DFT results

r2SCAN predicts that Lu2CrO6 (C2/c) has a theoretical density of 7.61 g/cc, a decomposition energy (negative if stable) of 13 meV per atom and a cohesion energy of 6.20 eV per atom.
r2SCAN gives SnTa3O6 (P63) a computed band-gap energy of 0.00 eV.
r2SCAN predicts that tetragonal Hf3Re2In (P4/mmm) has a volume per atom of 18.9 Å³ per atom.
r2SCAN predicts that the (10-10) surface plane of hexagonal Mg2Hf3O8 (P63mc) has a surface energy σ of 0.91 J/m².